{"formula": "orthorhombic Ni2Si (dinickel silicide)", "sg": "No. 62", "case": "Sb-on-Si substitution (SbSi), Δμi ≤ 0 and vacancy E_f ≥ 0 as the only bounds on the rich limits, no limits from other compounds", "xc": "DFT-r2SCAN", "remark": "not checked against measurements", "Sb impurity formation energy in the Ni-rich limit, referenced to bulk Sb [eV]": 0.64, "Sb impurity formation energy in the Si-rich limit, referenced to bulk Sb [eV]": 2.22}